First-principles data

r2SCAN+rVV10 and r2SCAN predicts that BiTeI (P3m1) has an electron Frohlich coupling of 0.999, an electron polaron binding of 13 meV, an electron polaron mass of 0.40 m_e, a hole Frohlich coupling of 1.71, a hole polaron binding of 23 meV and a mean longitudinal polar phonon of 13 meV.